Calculated properties

Compound	Space group	System	Theory	Remark	Result
initially bare TiN(100), then modified (N replaced by 2 O: 1.4 per nm²)	-	recoil ejection of O from the surface, kick along the outward normal to the O atom, which has 1 O-Ti bond to the surface and is outermost, 0.71 nm² cell at 0 K	RPBE on r2SCAN geometries	not checked against measurements	ΔE for removal of neutral O to infinity (all atoms frozen) 7.36 eV
β-Si3N4	P63/m	vacancy of Si next to interstitial O, charge -3, spin 1/2, about Cs symmetry, nucleus: N with 2 Si at 1.61 to 1.62 Å, 3.65 Å from the atom with the most spin	hybrid DFT (HSE06)	-	p-orbital spin population in the atom's PAW sphere 0.011 electrons
gaseous TaH	-	name: tantalum monohydride	ωB97M-V//ωB97X-D3(BJ)	-	contribution of tantalum 5d atomic orbitals to the molecular orbital holding the excess electron in the relaxed anion 99 %; r_rms (added-electron orbital, anion at its optimized geometry) 1.4 Å
a single Ru adatom on Ru(0001) with Mn in a quarter of its top layer	-	-	r2SCAN+rVV10	not checked against measurements; the added element's arrangement is assumed	hopping diffusion barrier E_hop along the lowest-barrier direction 0.900 eV
NH₃* dissociation to NH₂* + H* on Si-terminated PtSi(011) (cell axes ordered b < a < c)	-	-	harmonic transition-state theory on RPBE//rev-vdW-DF2	-	decadic logarithm of the forward rate coefficient in s⁻¹ at 200 °C 4.9; decadic logarithm of the forward rate coefficient in s⁻¹ at 300 °C 6.2; decadic logarithm of the forward rate coefficient in s⁻¹ at 400 °C 7.1; common logarithm of the rate constant of the back reaction in s⁻¹ per site, at 300 °C and unit coverages -1.0; log10 of the probability of reaction per surface impingement from the gas at 300 °C -3.5
WC	P-6m2	interstitial Mn	optB86b-vdW on r2SCAN geometries	not checked against measurements	Mn defect formation energy (reference: elemental bulk Mn) 6.44 eV
monoclinic (P21/c) HfO2 with Nd on 6.25% of the cation sites and compensating vacancies on 1.56% of the O sites	-	stress-free, one quasi-random Hf30Nd2O63 cell	DFT-LDA	not checked against measurements	ΔE vs. Pca2_1 -26.2 meV per formula unit
LaSi₂	I4₁/amd	off-center C on the Si site	DFT (r2SCAN)	not checked against measurements; a host atom left its site as it relaxed	E_f − E_f,min for C sites, La-rich limit bounded by zero native defect formation energy 0.00 eV; E_f − E_f,min for C sites, Si-rich limit bounded by zero native defect formation energy 0.99 eV; E_f − E_f,min for C sites at mid-range chemical potentials 0.35 eV